Simulation summary

r2SCAN molecular dynamics gives one impact of a neutral 50 eV Ar atom on rearranged amorphous SiO2 with F (incident at 30° from the normal, on a line that passes 1.22 Å from F at the top and 0.88 Å from O 3.1 Å below the top, slab at 0 K) (remark: not checked against measurements; one trajectory, not a mean; a learned potential made the glass) a final kinetic energy of the scattered Ar atom of 4.41 eV, an E_f/E_i of the scattered Ar of 8.8 %, an angle of reflection θ_r of Ar relative to the normal of 11 ° and a deflection angle of the reflected Ar from its incoming direction of 159 °.
DFT-r2SCAN gives K dissolved in ruthenium aluminide (Pm-3m) (chemical-potential range limited by precipitation of the pure elements or by vacancies forming spontaneously, without other compounds as competing phases) (remark: this method missed its lab check; this route is in doubt) a Q (V_Al mechanism, equilibrium, Ru-rich, from the most stable site) of 5.42 eV and an Al-rich equilibrium activation enthalpy of diffusion via V_Al, with its most stable site as the zero of energy of 9.69 eV.
ωB97M-V/SMD//B3LYP-D4 predicts that the aqueous oxidation of the Si-H bond of Si(SiH3)(NH2)(OH)-H (a cluster model of silicon with nitrogen) by HO2⁻ (with 3 extra water molecules treated explicitly, 1 mol L⁻¹ etchant, oxidation via a multistep mechanism) (remark: this method missed its lab check; probably overstates the barrier, as another protonated group would leave first; B3LYP-D4 and ωB97M-V disagree, so the saddle may be misplaced; probably too high, as this functional overestimates saddles with a long O-O bond) has a gas-phase electronic energy component of the Gibbs free energy of activation at 25 °C of 41.2 kJ mol⁻¹, a continuum solvation contribution to the Gibbs energy of activation at 25 °C of 30.3 kJ mol⁻¹, a zero-point correction to the Gibbs free energy barrier at 25 °C of -9.0 kJ mol⁻¹, a thermal enthalpy part of the Gibbs energy barrier at 25 °C of -2.3 kJ mol⁻¹ and a −TΔ‡S (25 °C) of 5.0 kJ mol⁻¹.
RPBE//r2SCAN+rVV10 predicts that the etch step CH2F2(g) → CH2F (on 1 As) + F (on 1 In) (CH2F2 breaking its C-F bond) on InAs(110) (clean surface) (periodic slab with a lateral area of 1.57 nm²) (remark: not checked against measurements) has a binding energy of the reactant to the surface (negative if bound) of 0.06 eV and an E_rxn (product minus isolated reactants) of -0.25 eV.
r2SCAN molecular dynamics predicts that one impact of a neutral 25 eV Ar atom on initially bare TiN(100), after adding 8.4 O per nm² (incident along the normal, aimed at a point 0.1 Å from the highest Ti atom, on a line that passes 0.10 Å from Ti at the top and 1.90 Å from O 0.2 Å above the top, slab at 0 K, at the moment of the greatest force on the projectile) (remark: one trajectory, not a mean) has a projectile force F_proj of 54.5 eV/Å, a projectile distance to the closest titanium atom of 1.53 Å, a projectile depth below the topmost host atom (negative if above) of -1.41 Å and a kinetic energy (KE) of the impinging particle of 5.54 eV.
HSE06 on r2SCAN geometries predicts that a Ga atom (bonded to 4 O; 3.60 Å from the defect) at an O vacancy with one H 2.5 Å away (charge -1; as H on metal; the missing O was bonded to 1 In and 2 Zn; the metals nearest to the vacant site are Zn at 1.2 Å, In at 1.9 Å, Zn at 2.8 Å, Ga at 3.1 Å and Ga at 3.4 Å) in low-density amorphous InGaZnO4 (5.24 g/cm³) (remark: such values missed their lab check; a learned potential made the glass; metals trap two of the electrons, and in HSE06 such forms are almost never as stable as charge +1) has a ⁷¹Ga quadrupolar coupling constant C_Q of 16.4 MHz.
r2SCAN+rVV10 predicts that a surface Pt atom (bonded to 9 Pt, and to Si of the adsorbate; 0.1 Å above the adsorbate-free surface's top heavy atom; one of 2 alike) beside the adsorbed product of the step SiH2Cl* → SiH2* + Cl* (earlier: SiH2Cl2 dissociates at its bond to Cl) on clean Pt(111) (coverage 0.94 × 10¹⁴ cm⁻²) (remark: the program warned about the relaxation's electronic state; the product may have lower forms) has a lower end of the Pt–Pt bond-length range of 2.70 Å, a longest Pt–Pt bond of 2.90 Å and a Pt–Si bond length to the adsorbate of 2.31 Å.
rev-vdW-DF2//r2SCAN+rVV10 predicts that the reaction H(surface) + 1/2 Br2(g) → Br(surface) + 1/2 H2(g) on Ge(100)-(2×1) passivated with one H per dimer atom, in which 3.1 H/nm² have been swapped for Br (lateral cell area of 1.28 nm²) (remark: r2SCAN+rVV10 missed its lab check on metals) has a coverage-averaged reaction energy, 0 → this coverage of -1.33 eV.
RPBE predicts that zirconium nitride (Fm-3m) (uniaxial tension along [100] superimposed on a constant hydrostatic pressure of 4 GPa, other stress components relaxed, stress and strain relative to the hydrostatic state) has a tensile Cauchy stress σ at a strain of 1% of 4.56 GPa, a tensile Cauchy stress σ at a strain of 2.5% of 10.6 GPa, a tensile Cauchy stress σ at a strain of 5% of 18.6 GPa and a tensile Cauchy stress σ at a strain of 7.5% of 24.4 GPa.
r2SCAN+rVV10 predicts that a Ge dangling bond (backed by two Ge and one O) near the interface of Al2O3 on Ge(001) (0.9 Å into the Ge from interface 1, the upper (001) face of Ge against Al2O3, total charge 0, reaction: Ge• + HCl → Ge-Cl + H) (remark: one path at one site in one model; not checked against measurements) has a reaction energy from isolated reactants to isolated products of 0.96 eV.
DFT-HSE06 gives fluorine at an interstitial site in HZO (P-1) (ordered alloy) (remark: a lower state may be missing; the guest may have taken a host atom's site; a further charge may be stable; this method missed its lab check) a maximum stable charge state of 3 e.
r2SCAN+rVV10//rev-vdW-DF2 gives the reaction Co(acac)2(g) + CH3CH2OH(g) → Co(s) + CH3CHO(g) + 4 C2H4(g) + 2 CO2(g) (acac: acetylacetonate) (remark: this method missed its lab check, putting depositions too far uphill) a reaction energy from total electronic energies of 3.77 eV, a ΔG at 200 °C with each gas at 1 bar of -0.40 eV, a ΔG at 300 °C with each gas at 1 bar of -1.17 eV and a ΔG at 400 °C with each gas at 1 bar of -1.94 eV.
DFT-r2SCAN gives an O atom (bonded to 2 Ga and 1 Zn; 3.69 Å from the defect) at interstitial H (charge +1; as a hydroxyl; nearest metals Ga at 2.5 Å, Zn at 2.6 Å, Ga at 2.7 Å, In at 2.7 Å and In at 2.8 Å) in amorphous In-Ga-Zn oxide (In:Ga:Zn = 1:1:2) (remark: not checked against measurements; a learned potential made the glass; includes a lasting rearrangement of the glass; without the cell's charged background, about 0.2 eV higher per unit of positive charge; with the core hole its sign may differ) an O 1s binding energy shift in the initial-state approximation, relative to the O mean in the pristine film of 0.18 eV and an initial-state oxygen 1s core-electron binding energy minus that of the same atom without the defect of 0.28 eV.
DFT-r2SCAN gives one excess H2O in molecular or dissociated (2 OH) form in a-InGaZnO (In/Ga/Zn = 1/1/4) (averaged over void-adjacent sites, E_F at the CBM, relative to H₂O(g)) (remark: a learned potential made the glass; not checked against measurements, and a related check on crystals missed; without dispersion) a formation energy in the 0 charge state, molecule kept whole of -0.79 eV.
LAK on r2SCAN geometries predicts that an O atom (bonded to 2 In and 1 Zn; 3.69 Å from the defect) at an O vacancy holding one H (charge -1; as H on metal; the missing O was bonded to 3 In; nearest metals In at 2.1 Å, In at 2.2 Å, In at 2.3 Å, Zn at 3.1 Å and Zn at 3.2 Å) in amorphous In-Zn-O with In:Zn = 1:1 (remark: such values missed their lab check; a learned potential made the glass; it may ionize in a larger cell; metals trap two of the electrons, and in HSE06 such forms are almost never as stable as charge +1) has a ¹⁷O NMR quadrupolar coupling parameter C_Q of 4.64 MHz.
ωB97M-V/C-PCM//B3LYP-D4 predicts that NH3-mediated Mo–O bond scission in the MoO3 model cluster MoO2(OH)-OMoO2OH in water (with 3 extra explicit water molecules and 1 M etchant, route where the new group first attaches to the metal) (remark: this method missed its lab check; includes the metal's uptake of water; the metal may hold too few waters; forms with a further bridge, which can be much lower, were left out) has a free energy of TS1 (Mo–N formation with H transfer) relative to the isolated reactants at 25 °C of -12.1 kJ mol⁻¹, a free energy at 25 °C of the intermediate with the bond unbroken and a new non-aqua ligand on the metal centre, relative to the isolated reactants of -59.8 kJ mol⁻¹ and a Gibbs energy ΔG of the post-reactive complex relative to the reactants at infinite separation (25 °C) of -33.6 kJ mol⁻¹.
B3LYP-D4/C-PCM with 12 explicit outer waters predicts that [Hg(C5H7O2)(OH)(H2O)] dissolved in water (T-shaped, singlet, ligand bound by 1 C; ligand, in any protonation state: acetylacetonate) has an avg. d(Hg–C_ligand) of 2.150 Å, a mean Hg–OH bond distance of 2.056 Å, a mean Hg–O(H2O) bond length of 2.772 Å, a no. of H-bonds donated to outer H₂O of 3 and a no. of H-bonds accepted from outer H₂O of 5.
rev-vdW-DF2 gives an ordered monolayer of the thiol C18H38S (R-SH → RS* + H*, R = octadecyl, H* on a surface anion) on clean (0001) facet of α-phase Al2O3 (packing density 2.56 molecules/nm², 1 per supercell) (remark: this kind of calculation missed its lab check; such tilts were far too large) a chain tilt with respect to the substrate normal of 63 °.
RPBE//rev-vdW-DF2 gives RhO(EtCp) adsorbed on Rh(100) (remark: the same calculation in rev-vdW-DF2 missed its lab check; a bond is so stretched that an adsorbate may be little more than its pieces) a formation energy (reference phases: Rh(s), CH4(g), H2O(g), H2(g)) of 8.60 eV.
r2SCAN+rVV10 on r2SCAN geometries predicts that an Co atom dissolved interstitially in amorphous SnO2 (+3 charge state, average over supercells) (remark: not checked against measurements; a learned potential made the glass; a lower path may be missing) has a barrier to diffuse 10 Å from its lowest-energy site of 2.72 eV.
HSE06 + one-dimensional multiphonon theory predicts that a tin substitutional on yttrium in cubic yttrium oxide (Ia-3) (at the Y site with 6 O neighbors (average distance 2.28 Å), spin moment 1 μB in the -2 charge state and 0 μB in the -3 charge state) (remark: one charge is never the lowest (negative U); depends on where the coupling is taken; such values missed their lab check badly, and real capture can be far faster) has an electron capture cross section by direct multiphonon emission at 300 K for the defect in charge state -2 of 2.2e-22 cm², an electron capture cross section by direct multiphonon emission at 150 K for the defect in charge state -2 of 8.3e-24 cm², an electron capture cross section by direct multiphonon emission at 450 K for the defect in charge state -2 of 1.1e-21 cm², an electron trapping coefficient at 300 K via direct multiphonon emission, trap charge state -2 prior to capture of 3.6e-15 cm³/s and an E_σ for electron capture near 300 K, initial charge state q = -2 of 0.11 eV.
DD-r2SCAN + one-dimensional multiphonon theory with HSE06 coupling gives a chlorine–carbon defect pair (Cl_C–C_Si) in 4H-silicon carbide (hexagonal C site plus cubic (k) Si site, M(q = 0) = 1 μ_B, M(q = -1) = 0 μ_B) (remark: the same atoms are lower as another defect; depends on the cell's size; such values missed their lab check badly, and real capture can be far faster) an electron capture cross section by direct multiphonon emission at 300 K for the defect in charge state 0 of 3.3e-14 cm².
DFT-HSE06 predicts that a tantalum–gallium defect pair (Ta_Zr–Ga_Zr) in monoclinic zirconia (charge +1, spin 1/2, about C1 symmetry, nucleus: Zr with 7 O at 2.04 to 2.30 Å, 2.3 Å from the atom with the most spin) (remark: a lower, rearranged state exists) has a ⁹¹Zr quadrupole coupling constant C_Q of -30.3 MHz, an asymmetry parameter of the electric-field-gradient (EFG) tensor of 0.83, an atomic spin population (Voronoi partitioning) of -0.010 electrons, a s contribution to the site's PAW-sphere spin magnetisation of -0.002 electrons, a PAW-sphere p spin population of the atom of -0.001 electrons and an integrated d spin density inside the atomic PAW sphere of -0.007 electrons.
optB88-vdW//rev-vdW-DF2 gives atomic H adsorbed on Al/Rh-terminated RhAl(110) precovered with 13.8 H per nm² (simulation cell of 1.01 nm² in the surface plane) (remark: the same calculation in rev-vdW-DF2 missed its lab check on clean surfaces) a formation energy w.r.t. H2 gas of 0.01 eV and a coverage-induced change in adsorption energy from the clean surface (positive if weaker) of 0.44 eV.
rev-vdW-DF2 gives the band of the W-O stretch of O bonded to Mo and W (mixed with the Mo-O stretch of O bonded to Mo and W; one mode per cell) at the reacting site after the step MoOCl4 → MoOCl3* + Cl* on bare W(110) (1.1 nm² cell) (remark: not checked against measurements; the product may have lower forms) an I_IR per cell (E ⊥ surface) of 6.4 km/mol.
r2SCAN+rVV10//rev-vdW-DF2 gives SiI3OCH(CH3)2 on the mixed silicon/titanium-terminated Ti5Si3 (0001) surface (remark: the same calculation in rev-vdW-DF2 missed its lab check on binding energies; run without spin, with rev-vdW-DF2's change with spin added; the program warned about an electronic state; an adsorbate has partly split) a harmonic Gibbs free energy of adsorption at 10 Pa and 200 °C of -1.82 eV, a harmonic Gibbs free energy of adsorption at 10 Pa and 300 °C of -1.52 eV and a harmonic Gibbs free energy of adsorption at 10 Pa and 400 °C of -1.22 eV.
PBEsol ΔSCF on r2SCAN+rVV10 geometries predicts that a C atom (bonded to 2 H, O and C; C-O 1.45 Å, C-C 1.51 Å; one of 2 alike) of intact adsorbed Si(OEt)4 on clean β-Si3N4(0001) slab (coverage 0.67 × 10¹⁴ cm⁻²) (remark: not checked against measurements; the surface is metastable, as it has a lower form; partly dissociated, with a bond stretched by over 18%) has a C 1s core-electron binding-energy shift referenced to the C with 2 H, O and C neighbours in gas-phase tetraethoxysilane of 0.05 eV.
rev-vdW-DF2 on r2SCAN+rVV10 geometries gives a single nitrogen atom on a suspended single-layer 1H-WS2 membrane with one sulfur atom missing from its upper side (activated complex for permeation) (remark: a lower path may be missing) a M_tot (spin) of 1 μB.
RPBE ΔSCF on r2SCAN+rVV10 geometries gives an O atom (in O3Ru; bonded to Ru, and to Ir of the surface; one of 2 alike) of the adsorbed product of the step RuO4 → RuO3* + O* on clean Ir(111) (coverage 0.98 × 10¹⁴ cm⁻²) (remark: not checked against measurements; the product may have lower forms) a ΔBE(O 1s) vs. O bonded to Ru in RuO4(g) (adsorbate-free surface work function Φ added) of -4.00 eV.
r2SCAN + defect scattering theory predicts that a vacancy–oxygen defect pair (V_Lu–O_i) in lutetium monosilicide (Cmcm) (remark: not checked against measurements; probably only metastable against splitting into two defects) has an orientationally averaged specific residual resistivity (dilute limit) of 68.3 μΩ cm per at.%, a dilute-limit defect resistivity per at.% for current along a of 104 μΩ cm per at.%, a residual resistivity increase per at.% of defects along [010], dilute limit of 84.9 μΩ cm per at.% and an out-of-plane (c-axis) residual resistivity per at.%, dilute limit of 16.2 μΩ cm per at.%.
DD-PBE0 on HSE06 geometries predicts that a tellurium–germanium defect pair (Te_Si–Ge_Si) in silicon (charge +1, spin 1/2, about C3v symmetry, nucleus: Ge with 3 Si at 2.37 to 2.38 Å and 1 Te at 2.73 Å, part of the defect and with the most spin) (remark: probably depends on the cell's size; sensitive to the k-mesh) has an atomic spin population (Voronoi partitioning) of 0.083 electrons.
DFT-HSE06 gives gold at an interstitial site in InAlP2 (P-4m2) (remark: a lower state may be missing; this method missed its lab check) a maximum stable charge state of 1 e and a lowest stable charge state of -1 e.